According to HSE06 on r²SCAN geometries, Ti_Si at the extrinsic Frank partial in elemental silicon (Si) in #227 (Burgers vector 1/3⟨111⟩, line along ⟨110⟩, fault plane (111), core structure: 5/7 ring, with every atom fourfold, one defect per 15.4 Å of line) (remark: the same calculation in r2SCAN missed its lab check) has a dislocation binding energy for a Fermi level 0.19 eV above the valence band maximum, positive if attractive of 1.84 eV and a dislocation binding energy for a Fermi level 0.8 eV above the valence band maximum, positive if attractive of 1.84 eV.

According to PBE0-D3(BJ) on r²SCAN+rVV10 geometries, one triplet O2 molecule in a-SiO2 after densification (at the bottleneck of one simulation cell, in a ring of 10 Si and 10 O, centered 1.96 Å from the nearest atom of the unperturbed glass, shortest O–O contact 2.38 Å) (remark: not checked against measurements; the glass is a bond-switching model; the search can miss sites where the gas takes an electron or reacts) has a gas permeation barrier, taken as the maximum insertion energy along the easiest path through the glass with respect to the free gas of 1.13 eV and a diffusion barrier (highest point on the lowest-barrier path through the glass, relative to the lowest-energy site) of 1.29 eV.